When an O atom (bonded to 1 In and 2 Zn; 3.29 Å from the defect) at an O vacancy holding two H (charge 0; as two H on metals; the missing O was bonded to 2 In and 1 Ga; nearest metals Ga at 1.9 Å, In at 2.3 Å, In at 2.3 Å, In at 3.5 Å and Zn at 4.0 Å) in a-InGaZnO$_{4}$ (low density, 4.75 g/cc) is calculated with r2SCAN (remark: such values missed their lab check; a learned potential made the glass), the C_Q(¹⁷O) is 2.93 MHz and the quadrupole asymmetry parameter η is 0.41.